Calculated properties

With PBE+U, we obtain for Ag3NiB2O6 in #14 a formation energy of -1.48 eV per atom.
With HSE, we obtain for B4N3Sb in #38 a calculated energy band gap of 0.00 eV.
With GGA-PBE, we obtain for Ta2W3MoN6 in Amm2 an average volume per atom of 10.5 A^3/atom.
Calculations on Ga2Al2PSb3 in P-4m2 with GGA-PBEsol (remark: without LO-TO splitting) yield an ω_max(Γ) of 351 cm⁻¹.